Computed values

LAK run on L12 Pd3Sn (space group Pm-3m), -2% biaxial strain in the (001) plane finished: energy relative to the unstrained cell = 7.747 meV/atom, mean in-plane stress, positive in tension = -3.737 GPa
PET-OMat-S (machine-learned potential) run on O8Ti3V (space group C222, orthorhombic), -0.75% biaxial strain in the (100) plane finished: energy relative to the unstrained cell = 0.842 meV/atom, mean in-plane stress, positive in tension = -1.520 GPa
MACE-MPA-0 (machine-learned potential) run on Al5Pd3Ru3Sn (space group Cmm2, orthorhombic), +1% biaxial strain in the (001) plane, other dimensions held finished: energy relative to the unstrained cell = 3.664 meV/atom, mean in-plane stress, positive in tension = 3.921 GPa
GGA-PBEsol run on CuGaMg4 (space group I422, tetragonal), +2.4% biaxial strain in the (110) plane, other dimensions held (remark: doubtful) finished: energy relative to the unstrained cell = 7.803 meV/atom
PBEsol+SOC run on Ba2O6UZn (space group Fm-3m, cubic), +1.5% biaxial strain in the (001) plane finished: energy relative to the unstrained cell = 3.123 meV/atom, mean in-plane stress, positive in tension = 2.215 GPa
MACE-MPA-0 (machine-learned potential) run on C7Ta4Zr3 (space group R3m, rhombohedral), -1.5% biaxial strain in the (0001) plane finished: energy relative to the unstrained cell = 10.81 meV/atom, mean in-plane stress, positive in tension = -9.826 GPa
HSE run on V3Co (space group Pm-3n), +3% uniaxial strain along [110], other dimensions held finished: energy relative to the unstrained cell = 12.80 meV/atom, uniaxial stress, positive in tension = 11.12 GPa
Stillinger-Weber (force field) run on 6H-zinc sulfide, +3% uniaxial strain along [11-20], other dimensions held finished: energy relative to the unstrained cell = 5.655 meV/atom, uniaxial stress, positive in tension = 3.153 GPa